[r2SCAN+rVV10] H-terminated Si(111) (one H per top Si atom) with 2.6 H per nm² replaced by Cl, removal of one surface atom as SiCl2(g), surface area of 1.15 nm² per cell (remark: not checked against measurements; an upper bound): removal energy (at the easiest site found, with any ligands taken from the surface) = 6.56 eV